Calculated properties

[PET-OMat-S (machine-learned potential)] cubic Fe4 Hf1 Zr1 (#216): longitudinal speed of sound in a polycrystal = 4.599 km/s, transverse speed of sound in a polycrystal = 2.587 km/s, elastic Debye temperature = 353.7 K
[MACE-MPA-0 (machine-learned potential)] cubic In1 Li1 Nb1 Rh1 (#216): longitudinal speed of sound in a polycrystal = 5.546 km/s, transverse speed of sound in a polycrystal = 3.022 km/s, elastic Debye temperature = 398.7 K
[DFT (PBEsol)] Hf5CrN6 (C2/m) (remark: not the ground state): longitudinal speed of sound in a polycrystal = 6.110 km/s, transverse speed of sound in a polycrystal = 3.472 km/s, elastic Debye temperature = 516.7 K
[r2SCAN meta-GGA] monoclinic Ir1 Mg2 O4 (#10): longitudinal speed of sound in a polycrystal = 5.946 km/s, transverse speed of sound in a polycrystal = 3.266 km/s, elastic Debye temperature = 494.2 K
[MACE-MPA-0 (machine-learned potential)] cubic Ba3 In1 O1 (#221): longitudinal speed of sound in a polycrystal = 3.259 km/s, transverse speed of sound in a polycrystal = 1.873 km/s, elastic Debye temperature = 191.3 K
[MACE-MPA-0 (machine-learned potential)] cubic perovskite CsHgCl3: longitudinal speed of sound in a polycrystal = 3.111 km/s, transverse speed of sound in a polycrystal = 1.557 km/s, elastic Debye temperature = 164.4 K
[r2SCAN meta-GGA] MoTlO4 (Cmmm): longitudinal speed of sound in a polycrystal = 5.706 km/s, transverse speed of sound in a polycrystal = 2.766 km/s, elastic Debye temperature = 394.8 K
[PET-OMat-S (machine-learned potential)] cubic Co2 Mg1 Ta1 (#225), with the lattice vectors of MgZrCo2: longitudinal speed of sound in a polycrystal = 4.707 km/s, transverse speed of sound in a polycrystal = 2.686 km/s, elastic Debye temperature = 363.2 K
[PET-MAD-S 1.6 (machine-learned potential)] B3 BeSe: longitudinal speed of sound in a polycrystal = 5.970 km/s, transverse speed of sound in a polycrystal = 3.630 km/s, elastic Debye temperature = 462.4 K
[r2SCAN meta-GGA] orthorhombic Fe3 Ni7 Pd1 Pt1 (#47): longitudinal speed of sound in a polycrystal = 5.742 km/s, transverse speed of sound in a polycrystal = 3.078 km/s, elastic Debye temperature = 450.1 K
[r2SCAN meta-GGA] cubic Cr3 Ir1 N1 (#221) (remark: doubtful): longitudinal speed of sound in a polycrystal = 5.429 km/s, transverse speed of sound in a polycrystal = 3.050 km/s, elastic Debye temperature = 446.6 K
[PET-OMat-S (machine-learned potential)] monoclinic Al1 B1 Ga1 Sb3 (#9), P1 ordered phase, 71% dissimilar pairs: longitudinal speed of sound in a polycrystal = 4.539 km/s, transverse speed of sound in a polycrystal = 2.643 km/s, elastic Debye temperature = 295.9 K
[rigid-ion Morse (force field)] cubic Ge1 Mg6 O8 (#225): longitudinal speed of sound in a polycrystal = 8.327 km/s, transverse speed of sound in a polycrystal = 4.774 km/s, elastic Debye temperature = 729.2 K
[BEEF-vdW] cubic Be4 Fe1 Sn1 (#216): longitudinal speed of sound in a polycrystal = 6.785 km/s, transverse speed of sound in a polycrystal = 3.966 km/s, elastic Debye temperature = 605.4 K
[r2SCAN meta-GGA] tetragonal Co4 Cu1 Pt5 (#123): longitudinal speed of sound in a polycrystal = 4.732 km/s, transverse speed of sound in a polycrystal = 2.442 km/s, elastic Debye temperature = 343.0 K
[DFT (PBEsol)] YFeTl5 (I4/mmm): longitudinal speed of sound in a polycrystal = 2.856 km/s, transverse speed of sound in a polycrystal = 1.502 km/s, elastic Debye temperature = 173.9 K